Computed values

## Ga$_3$Al$_2$P$_4$Sb [Cm], Mg incorporated on the Al sublattice (Mg$_{\mathrm{Al}}$) (next to 4 P), 1 in 6
HSE06 results
calculated widest gap in the density of states around E$_F$: 1.162 eV
calculated occupied-unoccupied gap: 0.000 eV

## NaLiZnO$_2$ [P3m1], K incorporated on the Na sublattice (K$_{\mathrm{Na}}$), 1 in 9
PBEsol results
calculated widest gap in the density of states around E$_F$: 1.650 eV
calculated occupied-unoccupied gap: 1.650 eV